Calculated properties

m-ZrO₂, Ge-for-Zr substitution neighboring an Al-for-Zr substitution, charge 0, spin 1/2, about C1 symmetry, nucleus: Zr with 7 O at 2.03 to 2.29 Å, 2.21 Å from the atom with the most spin by DFT-HSE06 (remark: a lower, rearranged state exists; the isotropic part is numerically unsure by about 3 MHz; the isotropic part lacks core polarization) => ⁹¹Zr principal hyperfine coupling constant of smallest magnitude 2.25 MHz, ⁹¹Zr principal hyperfine coupling constant of intermediate magnitude 4.72 MHz, largest-magnitude principal value of the ⁹¹Zr hyperfine tensor 5.40 MHz